Calculated properties

r²SCAN predicts that orthorhombic V₅Mn₆Si(010) surface (space group Cmmm) (18.0 Å film) (remark: doubtful) has a work function Φ of 4.71 eV. r²SCAN gives hexagonal ZnMoN₂(112̄0) surface (space group P6₃mc) (7.2 Å film) an ionisation energy of 3.99 eV.